Simulation summary

| Compound | System | Method | Core-level Mo 3d5/2 binding energy (from the Fermi level, calibrated to one measured line) [eV] | Core-level Mo 3d5/2 binding-energy shift (relative to the substrate's own line) [eV] |
|---|---|---|---|---|
| pristine Mo(110) | surface Mo atom (bonded to 10 Mo, and to O of the adsorbate; 0.1 Å above the adsorbate-free surface's top heavy atom) beside intact adsorbed NO, coverage 0.89 per nm² | RPBE ΔSCF on r2SCAN+rVV10 geometries | 227.80 | -0.09 |